Calculated properties

Crystal & Space group & System & Theory & Remark & Result \\
\hline
AlCaPt2Sc(100) surface & I-4m2 & 12.5 Å thick film & DFT-r2SCAN & - & mean distance to the closest neighbouring atom 2.657 Å; film thickness measured between the outermost atomic centers 10.72 Å; minimum interatomic distance 2.456 Å \\
LiO12Sr4Ta3 & Im-3m & - & mBEEF & doubtful & harmonic mean of the directional hole effective masses 1.665 m₀ \\
CaF2Sr & R-3m & oxygen on the fluorine site (O_F), with 12.5% oxygen & DFT-r2SCAN & - & cell parameter a 4.071 Å; unit-cell parameter c 19.14 Å; mean dopant–neighbour distance over the 4 closest atoms 2.362 Å; relative change in mean atomic volume -0.592 % \\
CoPdSb2 & P-3m1 & (10-10) surface, 17.1 Å film & rMS-RPBEl & - & work function φ 4.54 eV \\
Bi4La2Rh & P-4m2 & neutral native lanthanum interstitial (La_i), cell size N_atoms = 28 & DFT-r2SCAN & - & largest displacement magnitude among host-lattice atoms 2.713 Å \\
C3Ge7Si2 & Cm & neutral silicon monovacancy (V_Si) (site 2 of 2), 36-atom simulation cell, with respect to the elemental phases & PET-OMAD-S (machine-learned potential) & - & formation energy 1.19 eV \\
D022 TiAl3 & I4/mmm & Sb substituting for Al (site 1 of 2), 1 in 27 & AM05 & doubtful: it includes the strain energy of another functional's geometry & energy of substitution 0.44 eV \\
Al4P3Sb & P-43m & - & DFT-r2SCAN & doubtful & one-third of the trace of the high-frequency dielectric tensor 8.128; static refractive index n(0) averaged over directions 2.851 \\
Ba4Ge2O & P21/m & Pb substituting for Ge (site 1 of 2), 1 in 8 & WC & - & density of states N(E) averaged over approximately E_F ± 0.4 eV 0.344 states/eV per atom \\
HfMgPtZn & F-43m & - & DFT (LDA) & doubtful: it includes the strain energy of another functional's geometry & formation energy from the elements -0.65 eV atom⁻¹ \\
AsIrZr(100) surface & Imm2 & 8.3 Å thick film & DFT-r2SCAN & - & density of states N(E) averaged over approximately E_F ± 0.2 eV 0.435 states/eV per atom \\
Ag3Ti2(110) surface & P4/nmm & 9.4 Å thick film & DFT-r2SCAN & - & E_surf 1.39 J m⁻² \\
CrF8Mn2Sr(100) surface & Cmmm & 3.5 Å thick film & DFT-PBEsol & not the ground state & work function φ 4.26 eV \\
rock-salt ZrN & Fm-3m & Fe substituting for Zr, 1 in 16 & DFT-PBEsol & - & density of states N(E) averaged over approximately E_F ± 0.4 eV 0.340 states/eV per atom; DOS spin polarization near E_F -3.73 %; total spin moment per cell 3.536 μB; highest spin moment of any atom 3.133 μB \\
NbMo3S4Se4 & P-6m2 & neutral Se vacancy (next to 3 Mo), 36-atom cell & DFT-r2SCAN & - & density of states N(E) averaged over approximately E_F ± 0.4 eV 0.266 states/eV per atom \\
V8N & P42/mnm & (100) surface, 12.9 Å film & DFT-HSE06 & - & work function φ 4.84 eV \\